DFT results

## CH3C(C)CCH2 on the (0001) surface of ruthenium
rev-vdW-DF2 results
shortest bond from adsorbate C to surface Ru: 1.99 Å
longest C-C bond length within the adsorbate: 1.50 Å